Simulation summary

With hybrid DFT (HSE06), we obtain for ScGa2AlN4 (P3m1) (-3% biaxial strain in the (0001) plane) a computed smallest direct gap of 3.865 eV.
Calculations on Mg<sub>2</sub>LaYSc<sub>2</sub>Pt<sub>4</sub> (#21) with HSE12s yield a density of states within about 0.4 eV of the Fermi level of 0.569 states/eV per atom and an energy of mixing from MgLaScPt2 and MgYScPt2 in the I-4m2 structure of 0.304 meV/atom.
Calculations on ZrPt<sub>2</sub>Cu (#139) with AM05 yield a density of states within about 0.2 eV of the Fermi level of 0.392 states/eV per atom and a mean Fermi velocity of 5.432 10⁵ m/s.
Calculations on Ca<sub>3</sub>Zn<sub>2</sub>Ga (#123) with WC (remark: without LO-TO splitting) yield a top optical phonon of 189 cm-1.